| Formula | Space group | System | experiment | Theory | Remark | Result |
|---|---|---|---|---|---|---|
| 2H-WS2 | P63/mmc | sheet, 1 layer | - | DFT (LDA) | - | cleavage energy 0.20 J/m² |
| GaIn₂AsSb₂ | Pmn2₁ | neutral Sb-on-As antisite defect, 24-atom cell | - | DFT-PBEsol | - | mean outward shift of the defect site's first shell of neighbours 0.129 Å; largest shift of a host atom 0.161 Å |
| PdNiGe | Pmn21 | (100) surface, 7.8 Å film | - | DFT-PBE | - | work function 4.74 eV |
| M'-type yttrium tantalate | - | neutral Ta-on-Y antisite defect, 24-atom cell | - | DFT-PBE | - | net spin moment of the cell 1.998 μB; largest spin moment on one atom 0.903 μB |
| ilmenite LN(0001) surface | - | 18.9 Å film | LiNbO3 (R3c): electron affinity 1.5 eV | DFT-r2SCAN | - | electron affinity 2.57 eV |
| C15 Zn₂Hf | - | Zr substitutional on Hf, 1 in 8 | - | PET-OMat-S (machine-learned potential) | - | substitution energy -0.24 eV |
| nickel palladium germanide NiPdGe₂ | Pmn2₁ | (100) face, 8.8 Å film | - | DFT-PBE | - | work function 4.53 eV |
| ordered AlP₀.₂₅As₀.₅Sb₀.₂₅ | Pmm2 | neutral P vacancy, 32-atom cell, from the pure elements | - | PET-OMat-S+D3(BJ) (machine-learned potential) | - | formation energy 3.82 eV |
| Al | Fm-3m | - | - | DFT-r2SCAN | - | density of states within about 0.4 eV of the Fermi level 0.394 states/eV per atom |
| Si2GeSn | R3m | (11-20) surface, 4.1 Å film, hydrogen-capped | - | DFT-PBEsol | - | distance between the film's outermost nuclei other than H 2.118 Å; shortest distance between two atoms other than H 2.383 Å |
| AgF2 | P21/c | sheet, 2 layers | - | PBE+D3(BJ) | - | mean distance to the nearest neighbour 2.092 Å; height between the outermost atoms 5.185 Å; mean spacing of the layers 3.458 Å |
| chalcopyrite copper gallium selenide(110) surface | - | 9.9 Å film | CuGaSe2 (I-42d): electron affinity 4 eV | WC | - | electron affinity 4.07 eV |
| Ti-Ta-Ru compound Ti₃Ta₂Ru₅ | P2/m | - | - | DFT-r2SCAN | - | formation energy -0.66 eV per atom |
| alpha-Mg3Bi2 | P-3m1 | (11-20) surface, 7.0 Å film | - | MACE-MPA-0+D3(BJ) (machine-learned potential) | - | surface energy 0.65 J/m² |
| TiO2 | P42/nmc | - | TiO2 (phase not stated): band gap 3.03 eV (0 K, direct) | DFT-PBEsol | - | calculated band gap 2.45 eV |
| ordered SnSe₁.₂₅S₀.₇₅ | Cm | freestanding sheet, 1 layer | - | HSE06@PBE | doubtful | electron affinity 5.16 eV |
| Mn-Fe-Co-Ni compound Mn₂FeCo₃Ni₆ | Pmm2 | - | - | WC | - | density of states within about 0.4 eV of the Fermi level 1.121 states/eV per atom; spin polarisation near the Fermi level -12.94 %; largest spin moment on one atom 3.029 μB |
| ruthenium metal(0001) surface | - | 6.4 Å film | work function 5.52 eV (single crystal, (0001) face, photoemission) | DFT-PBE | - | work function 4.95 eV |
| ordered Al₀.₁₂₅Ga₀.₈₇₅P₀.₈₇₅Sb₀.₁₂₅ | Cm | - | - | PBE+D3(BJ) | - | volume 21.5 Å³ per atom |
| ZnCd₂STe₂(010) surface | Cm | 6.6 Å film | - | DFT-PBE | - | calculated band gap 1.64 eV |
| HfTi₂CN₂(010) surface | Imm2 | 4.3 Å film | - | RPBE | - | density of states within about 0.2 eV of the Fermi level 0.442 states/eV per atom |
| Al₂NP | P3m1 | Si substitutional on Al (4-fold site), under -2% of biaxial strain in the (0001) plane (on the ordered crystal's own axes), 1 in 18 | - | mBJ | - | calculated gap between filled and empty levels 0.000 eV |
| LiGaTe2 | R3m | (11-20) surface, 19.8 Å film | - | PBEsol0 | - | electron affinity 4.42 eV |
| ordered Ta₀.₆Nb₀.₄ | C2/m | Hf substitutional on Ta (site 2 of 2), 1 in 15 | - | PET-OMat-S (machine-learned potential) | - | substitution energy 0.30 eV |
| lithium cobalt phosphate(100) surface | I4̄ | 11.9 Å film | - | DFT-PBEsol | - | ionization potential 5.63 eV |
| ordered W₀.₅Mo₀.₅SSe | Pm | freestanding sheet, 2 layers | - | MS2 | doubtful | ionization potential 4.58 eV |
| molybdenum boride Mo₃B₂ | P4/mbm | Ga substitutional on B, 1 in 12 | - | DFT-r2SCAN | - | density of states within about 0.4 eV of the Fermi level 0.503 states/eV per atom |
| PtSTe | P3̄m1 | - | - | DFT-r2SCAN | - | density of states within about 0.4 eV of the Fermi level 0.371 states/eV per atom |
| niobium subcarbide(101̄0) surface | P3̄m1 | 13.6 Å film | - | DFT-PBEsol | - | density of states within about 0.2 eV of the Fermi level 0.661 states/eV per atom |
| NiPt₃GeSi₃ | Pm | - | - | DFT-PBEsol | - | density of states within about 0.4 eV of the Fermi level 0.275 states/eV per atom |
| ordered InSe₀.₇₅S₀.₂₅ | Cm | freestanding sheet, 1 layer | - | DFT (LDA) | doubtful | electron affinity 4.75 eV |
| ordered Mg₀.₂₅Zn₀.₇₅O | P3m1 | Li substitutional on Mg, 1 in 4 | - | DFT-PBEsol | - | substitution energy 3.16 eV |